First-principles data

With DFT-r2SCAN, we obtain for an O atom (bonded to 3 In; 2.73 Å from the defect) at an O vacancy holding one H (charge -1; as H on metal; the missing O was bonded to 2 In, 1 Ga and 1 Zn; nearest metals Ga at 1.9 Å, Zn at 1.9 Å, In at 2.1 Å, In at 2.3 Å and In at 3.7 Å) in amorphous indium gallium zinc oxide with an atomic ratio of In:Ga:Zn = 3:1:2 (remark: such values missed their lab check; a learned potential made the glass; metals trap two of the electrons, and in HSE06 such forms are almost never as stable as charge +1) a quadrupole coupling C_Q of ¹⁷O of 4.94 MHz and a field-gradient asymmetry η of 0.56. Calculations on bis(acetylacetonato)dioxomolybdenum adsorbed on bare C54-TiSi2(001) (1.57 nm² cell) with rev-vdW-DF2//r2SCAN+rVV10 (remark: not checked against measurements; includes a rearrangement of the surface; the slab has a lower form) yield a molecular adsorption energy (negative if bound) of -4.19 eV. Calculations on the gas-phase dissociative electron attachment e⁻ + SnHMe → SnH + CH3⁻ with CCSD(T)//ωB97X-D3(BJ) (remark: not checked against measurements) yield a thermochemical threshold energy at 0 K of 2.25 eV. Calculations on layered-hexagonal AlN with zero layer buckling imposed (film constrained in plane to the (0001) net of the wurtzite phase, equibiaxial strain -3%) with DFT (LDA) (remark: not checked against measurements) yield a lattice constant a of 2.996 Å and a lattice constant c of 4.505 Å. Calculations on wurtzite AlN with Sc on 41.7% of the cation sites, with the dopants filling whole columns along c (stress-free, Al28Sc20N48 cell, uniform polarization reversal through the layered hexagonal structure) with HSE06 on r2SCAN+rVV10 geometries yield a computed band gap (at the transition state) of 2.3 eV. Calculations on [Cu(C<sub>4</sub>H<sub>2</sub>O<sub>4</sub>)(H<sub>2</sub>O)<sub>3</sub>](aq) (square pyramidal, doublet, ligand bound by 2 carboxyl O; ligand, in any protonation state: maleate) with B3LYP-D4/C-PCM with no outer waters yield a O-H bond length of the most positive H of 0.972 Å, a zero-point energy of 350.3 kJ/mol and a coordination number of Cu of 5. Calculations on a surface Rh atom (bonded to H and 9 Rh; level with the adsorbate-free surface's top heavy atom; one of 6 alike) beside reacted SiH3(NiPr2) (split into C6H14NSi (on Rh) and 3 × H (on Rh)) on bare (111)-oriented rhodium surface (θ = 1.01 nm⁻²) with r2SCAN on r2SCAN+rVV10 geometries (remark: other products may be lower) yield a Bader charge of Rh (ground state) of -0.01 e and a Bader charge of Rh (with the core hole, counting its charge) of -0.13 e. Calculations on the rock-salt TiN(001) / hcp Ru(0001) junction (written bottom/top, 11:16 surface unit cells matched, mismatch strain up to 1.5%, each crystal twisted by 4° from the previous one (close-packed rows)) with PBEsol + Landauer transport (remark: the same calculation in r2SCAN missed its lab check on sharp joins of pure metals; an idealized interface; a lower structure may exist) yield a specific resistance of 1.03 fΩ m², a mean electron reflection probability (incident from the lower TiN) of 49.5 %, a mean electron reflection probability (incident from the upper Ru) of 66.5 % and a Landauer conductance per area of 0.5646 ×10¹⁵ S/m². With binary-encounter-Bethe (BEB) theory on Hartree-Fock orbitals with an ωB97M-V threshold, we obtain for gaseous H2NCH2CH2NH2 (name: ethylenediamine) (remark: not checked against measurements) a total electron-impact ionization cross section at 10 eV of 0.116 Å², a total electron-impact ionization cross section at 12 eV of 0.500 Å², a total electron-impact ionization cross section at 15 eV of 1.34 Å², a total electron-impact ionization cross section at 20 eV of 3.35 Å², a total electron-impact ionization cross section at 30 eV of 6.66 Å² and a total electron-impact ionization cross section at 50 eV of 9.62 Å². Calculations on charge-compensated Mg-doped tetragonal Hf<sub>0.5</sub>Zr<sub>0.5</sub>O<sub>2</sub> (P42/nmc) with Mg on 6.25% of cation sites and vacancies on 3.12% of O sites (+2% biaxial strain relative to the polar phase's (111) plane, lowest-energy orientation for this phase, one Hf<sub>15</sub>Zr<sub>15</sub>Mg<sub>2</sub>O<sub>62</sub> SQS cell) with r2SCAN+rVV10 (remark: not checked against measurements; the tetragonal cell is distorted, and is tetragonal only on average) yield a mean optical permittivity of 4.76. Calculations on the decomposition of COOH* to CO<sub>2</sub>* and H* on the Sc/Si-terminated (010) surface of ScSi indexed with c < a < b with rev-vdW-DF2 (remark: not checked against measurements; the program warned about an electronic state) yield a reaction energy (each species adsorbed separately) of -1.32 eV. Calculations on the initial uptake of tricarbonyl(trimethylenemethane)ruthenium with no inhibitor on bare Ru(0001) versus AlN(0001), with NH2 on three in four of the top Al atoms and NH3 on the rest (precursor at 10 Pa) with transition-state theory on rev-vdW-DF2//r2SCAN+rVV10 (no better than guessing on published processes) (remark: this method missed its lab check on sticking probabilities; first steps on ideal surfaces, not a film's selectivity; this approach missed its lab check on selectivity; uptake on AlN may be too low; uptake on Ru(0001) may be too high) yield a log10 of the uptake rate on Ru(0001) over that on AlN (150 °C) of 20.4, a log10 of the uptake rate on Ru(0001) over that on AlN (250 °C) of 17.3 and a log10 of the uptake rate on Ru(0001) over that on AlN (350 °C) of 15.1. Calculations on an inhibitor layer of thiophene (bound by thiophene → C4H3S* + ½ H2) on bare TiN(100) (1.78 nm² cell) with RPBE//r2SCAN+rVV10 (remark: r2SCAN+rVV10 missed its lab check on layers' densities and losses; its electronic state is in doubt; this layer may not form) yield a reaction energy per added molecule (from 0 to 0.6 per nm²) of 0.53 eV, a reaction energy per added molecule (from 0.6 to 1.1 per nm²) of 0.63 eV, a reaction energy per added molecule (from 1.1 to 1.7 per nm²) of 0.50 eV, a reaction energy per added molecule (from 1.7 to 2.2 per nm²) of 0.81 eV, a reaction energy per added molecule (from 2.2 to 2.8 per nm²) of 0.69 eV and a reaction energy per added molecule (from 2.8 to 3.4 per nm²) of 1.18 eV. Calculations on the etch step *HfCl + HCl(g) → *HfCl-Cl + H (on 1 O) (HCl splitting its H-Cl bond; once the site has reacted with 1 HCl) on bare monoclinic HfO2(-111) (1.31 nm² cell) with r2SCAN+rVV10 (remark: other bonds change too; the product isn't quite the equation's) yield a zero-point correction to the reaction energy (from the separated reactants to the product) of 0.14 eV. With r2SCAN+rVV10//rev-vdW-DF2, we obtain for *CF<sub>2</sub>O → *CFO + *F over Co(0001) (remark: the same calculation in rev-vdW-DF2 missed its lab check) an activation barrier from the adsorbed reactant of 0.04 eV and an energy of the transition state relative to the gas-phase reactant of -0.56 eV. With LAK ΔSCF on r2SCAN geometries, we obtain for a Ga atom (neighbours O at 1.85, 1.92, 1.99 and 2.00 Å; H at 1.65 Å; nearest metal In at 3.08 Å; 1.65 Å from the defect) at interstitial H (charge -1; as H on metal; nearest metals Ga at 1.6 Å, In at 2.0 Å, Ga at 2.9 Å, Ga at 3.1 Å and Ga at 3.1 Å) in low-density amorphous structure of InGaZnO<sub>4</sub> at 5.24 grams per cubic centimetre (remark: not checked against measurements; a learned potential made the glass; usually not the lowest form at this charge; without the cell's charged background, about 0.2 eV higher per unit of positive charge) a core-level Ga 2p binding-energy shift (relative to its element's mean in the defect-free film) of -0.11 eV.